DFT results

Calculations on the reaction SiHCl3(g) → SiHCl2* + Cl* (dissociative adsorption) at the two atoms of one dimer (bare Si and bare Si) on 3C-SiC(001)-2×1 with H on all other surface sites (in-plane supercell area 1.52 nm²) with r²SCAN+rVV10 yield a d_Si-Si (new bond, final state) of 2.40 angstrom and a new Cl-Si bond length in the product of 2.06 angstrom.